Simulation summary

When tetragonal V<sub>3</sub>Mn<sub>2</sub>Rh [P4/mmm, #123] is calculated with r²SCAN, the unscreened plasma energy of free electrons is 4.38 eV, the least unscreened plasma energy over polarisations is 4.24 eV, the lowest plasmon is 11.90 eV, the plasmonic quality −ε1/ε2 at 633 nm is 0.00, the sunlight absorbed by an opaque piece is 41 % and the daylight through a 10 nm film is 22 %.